We ran r2SCAN with HSE06 band edges on Sb at the In position in Al7InN8 [Cm] (an ordered alloy, with the pure elements as reservoirs) (remark: not checked against measurements) and found that its defect formation energy with E_F halfway between the VBM and CBM is 1.74 eV and its most stable charge state with the Fermi level at midgap is 2 e. When interstitial Fe in α-Al2O3 [R-3c] (charge -1, spin 1/2, about C1 symmetry, nucleus: O with 4 Al at 1.87 to 1.98 Å, 2.53 Å from the atom with the most spin) is calculated with r2SCAN on HSE06 geometries (remark: this charge is never the stable one), the oxygen-17 quadrupole coupling constant (QCC) is 2.40 MHz and the ∫(ρ↑ − ρ↓) dV over the atom's Voronoi cell is 0.021 electrons. When a silicon–oxygen divacancy in low quartz (silicon dioxide) (charge 0) is calculated with r²SCAN (remark: the pair came apart as it relaxed), the net atomic charge from Bader analysis for one O atom 0.9 Å from the center of the defect is -1.59 e, the net atomic charge from Bader analysis for one Si atom 1.6 Å from the center of the defect is 3.21 e, the net atomic charge from Bader analysis for one O atom 2.3 Å from the center of the defect is -0.78 e, the net atomic charge from Bader analysis for one O atom 2.5 Å from the center of the defect is -1.60 e, the net atomic charge from Bader analysis for one Si atom 2.5 Å from the center of the defect is 3.21 e and the Bader charge of one O atom 2.7 Å from the defect center (lower value of the 2 types at that distance) is -1.61 e. We ran HSE06-D3(BJ)//r2SCAN+rVV10 on the reaction H(g) + CH3* → CH2* + H2(g) (abstraction by a radical) at a surface Si atom on otherwise hydrogen-covered 4H-SiC(11-20) (a neighbouring C bears H, 1.07 nm² cell) (remark: not checked against measurements) and found that its ΔE_ads before reaction (negative if bound) is -0.01 eV and its ΔE_rxn from the separated reactants to the separated products is -0.07 eV. When CdAg2Mg [Fm-3m] is calculated with r2SCAN + Boltzmann transport (remark: this method missed its lab check), the phonon-limited electron mean free path at 295 K, calculated as ρλ divided by the phonon-limited resistivity is 21.3 nm and the current-weighted electron mean free path at 295 K is 22.3 nm. When a ferroelectric o-phase (Pca21) Hf0.5Zr0.5O2 (001) layer between two grounded Mo (110) contacts (8 cation planes thick, ordered alloy, bcc Mo strained to fit the film, abrupt single-domain model, polarization counted from cubic fluorite, with 1/2 H added for each outermost cation at its top interface, at the bottom electrode) is calculated with PBEsol on r2SCAN+rVV10 geometries (remark: the same calculation in r2SCAN+rVV10 missed its lab check; includes any change in the interface's bonding), the ΔΦ_B for electrons (P away from electrode − P toward electrode) is 0.28 eV. When the reaction Zn(C2H5)* + Cl* + C2H6(g) → Zn(C2H5)2* + HCl(g) at a top Zn atom (originally bonded to 4 Cl) on δ-ZnCl2 cut to expose its (100) plane (1.82 nm² cell) is calculated with r2SCAN+rVV10 (remark: not checked against measurements; a state may be metastable), the reaction energy for uptake of the ligand is 2.22 eV. When the CNHC adsorbate on Ni(111) is calculated with RPBE//rev-vdW-DF2 (remark: the same calculation in rev-vdW-DF2 missed its lab check), the formation energy referenced to gas-phase CH4, NH3 and H2 is 5.30 eV. When the elementary step MoO2F* + * → MoOF* + O* on Mo(321) is calculated with harmonic transition-state theory on optB88-vdW//rev-vdW-DF2 (remark: the same calculation in rev-vdW-DF2 missed its lab check on barriers), the log10 of the forward rate coefficient in s⁻¹ at 200 °C is 6.2, the log10 of the forward rate coefficient in s⁻¹ at 300 °C is 7.4, the log10 of the forward rate coefficient in s⁻¹ at 400 °C is 8.3 and the log₁₀(k_−1/s⁻¹), reverse step, per site with θ = 1 for each reacting adsorbate, T = 300 °C is 4.2. We ran RPBE//r2SCAN+rVV10 on the etch step SF6(g) → F (on 1 Zr) + F (on 2 Zr) + SF4 (on 1 Zr), where the SF4 is held only through its F, with no bond from its S to the surface (SF6 breaking its S-F bond) on pristine monoclinic ZrO2(-111) (1.33 nm² cell) (remark: not checked against measurements; its electronic state is in doubt; the path was followed in a higher electronic state) and found that its activation energy from the adsorbed state is 1.12 eV, its transition state energy with respect to the separated reactants is 1.42 eV, its reverse activation energy is 0.71 eV and its max_(i<j) (E_j − E_i) along the reaction path is 1.42 eV. We ran r2SCAN-D4//ωB97X-D3(BJ) on the process e⁻ + Ir(CO)(N2) → Ir(CO)⁻ + N2 (DEA, gas phase) (remark: not checked against measurements; includes a large, rough spin-orbit shift) and found that its reaction threshold energy from thermochemistry at 0 K is 0.02 eV. We ran ωB97X-D3(BJ) on gaseous Ga(NEtMe)3⁺ (doublet, cation of: tris(ethylmethylamido)gallium) and found that its shortest centre–ligand Ga–N bond distance is 1.789 Å, its longest centre–ligand distance r_max(Ga–N) is 2.015 Å, its smallest ∠(N–Ga–N) is 104 degrees and its largest N–Ga–N bond angle is 148 degrees. We ran r2SCAN with semicore states on an O atom (bonded to 4 In at 2.15 to 2.38 Å) in amorphous In-Ga-Zn oxide (In:Ga:Zn = 10:1:1) (defect-free, quenched sample 2) (remark: such values missed their lab check; a learned potential made the glass) and found that its C_Q(¹⁷O) is 2.77 MHz. When the gas-phase reaction GaCl2(OMe) → GaHCl2 + HCHO is calculated with transition-state theory on r2SCAN-D4//PBE0-D3(BJ) (remark: not checked against measurements), the lg(k∞/s⁻¹) at T = 200 °C is -4.1, the lg(k∞/s⁻¹) at T = 300 °C is -1.2 and the lg(k∞/s⁻¹) at T = 400 °C is 1.0. We ran RPA@PBEsol//r2SCAN+rVV10 on acetic acid adsorbed on fluorinated monoclinic HfO2(-111), with 18.3 F per nm² (coverage 0.76 per nm², intact) (remark: not checked against measurements; the surface is metastable, as it has a lower form; a bond of the surface opens) and found that its E_ads (negative for stable adsorption) is -1.36 eV. When an O atom (neighbours Ga at 1.91 Å (which has 5 O), Zn at 1.98 Å (4 O), Zn at 2.06 Å (5 O), In at 2.08 Å (6 O); 3.38 Å from the defect) at an O vacancy (charge 0; the missing O was bonded to 2 In and 1 Zn; nearest metals In at 1.7 Å, Zn at 1.8 Å, In at 1.9 Å, In at 3.3 Å and Zn at 3.3 Å) in a-In–Ga–Zn–O with cation ratio In:Ga:Zn = 3:1:1 is calculated with LAK with a full core hole on r2SCAN geometries (remark: such values missed their lab check; a learned potential made the glass; it may ionize in a larger cell; includes a lasting rearrangement of the glass), the chemical shift of the O K absorption edge onset vs. the same atom with the defect absent is -0.09 eV and the ΔE_centroid (O K-edge XAS, relative to the same atom without the defect) is 0.30 eV. We ran RPBE on a lone Pt adatom at a step of Cu(100) whose edge runs along a close-packed row and found that its ΔE(terrace → step foot) is -0.367 eV. When a freestanding (001)-oriented rutile SnO2 (P42/mnm) film 7 cation layers thick (bare) is calculated with r2SCAN+rVV10 (remark: not checked against measurements; the k-mesh can miss a band edge), the ionization energy averaged over both surfaces is 6.67 eV, the average electron affinity (EA) of the top and bottom surfaces is 5.53 eV and the calculated VBM–CBM gap (counting any surface states) is 1.1 eV. When gaseous Zn(CH2tBu)Cl (name: chloro(neopentyl)zinc) is calculated with binary-encounter-Bethe (BEB) theory on Hartree-Fock orbitals with an ωB97M-V threshold (remark: not checked against measurements), the total EI cross section (70 eV) is 18.6 Å², the total EI cross section (100 eV) is 18.3 Å², the total EI cross section (200 eV) is 14.7 Å², the total EI cross section (500 eV) is 8.87 Å² and the total EI cross section (1000 eV) is 5.48 Å². When gaseous AuI (name: gold monoiodide) is calculated with ωB97M-V without VV10//ωB97X-D3(BJ), the permanent electric dipole moment is 3.43 D. When a full inhibitor layer of methanethiol (bound by MeSH + NH2* → CH3S* + NH3) on a-Si3N4 slab terminated by NH2 (4.3 nm⁻²) and NH (4.3 nm⁻²) (1.16 nm² cell, 3.4 molecules per nm²) is calculated with r2SCAN+rVV10 (remark: one patch of a glass that a learned potential made; the slab has a lower form; this layer may not form), the widest opening diameter with the most weakly bound molecule removed is 5.1 Å, the vdW surface coverage fraction is 0.61, the diameter of the largest gap in the layer is 3.7 Å and the average elevation of the molecules' outermost atoms above the surface is 2.1 Å. We ran PBE0-D3(BJ)//ωB97X-D3(BJ) on the gas-phase dissociative electron attachment e⁻ + Ru(dmpd) → Ru⁻ + dmpd (dmpd: 2,4-dimethylpentadienyl) (remark: not checked against measurements; an atom's spin-orbit lowering may be too small) and found that its reaction threshold energy from thermochemistry at 0 K is 2.11 eV. We ran HSE06 on hydrogen interstitial in a-In2O3 (180-atom sample no. 7) (remark: a learned potential made the glass; the activation energy is too high, to judge by measurements) and found that its long-range migration barrier from the lowest-energy site, charge state +1 is 1.30 eV. When molybdenum cluster (n = 4) on a bare WC(0001) substrate with an tungsten-terminated surface (unreacted with the surface) is calculated with r2SCAN+rVV10 (remark: this method missed its lab check), the energy of the heaped or upright form less the flat-lying form is 1.72 eV.